First-principles data

EuRu2As2 [I4/mmm]
functional: HSE06 hybrid DFT
density of states within about 0.2 eV of the Fermi level: 0.262 states/eV per atom
spin polarisation near the Fermi level: 16.55 %
largest spin moment on one atom: 6.947 μB

Sc3MoN4(110) [P2/c], film 7.9 angstroms in thickness
functional: r2SCAN meta-GGA
electron affinity: 2.47 eV

LaAlWO6(11-20) [P312], film 7.6 angstroms in thickness
functional: r2SCAN meta-GGA
ionization energy: 6.90 eV

InVO4-I, Tl_In (site 1 of 2), substitution level 1/4
functional: DFT (PBEsol)
substitution energy: 2.50 eV